Simulation summary

PBEsol gives tetragonal AuCdCuSiTe4 in I-4, tetragonal (temperature: 300) a four-phonon scattering fraction for heat-carrying phonons at 300 K (BTE, PBEsol) of 25.7 % and a thermal-conductivity-weighted median phonon mean free path Λ_50 at 300 K (Boltzmann transport, PBEsol) of 57.8 nm.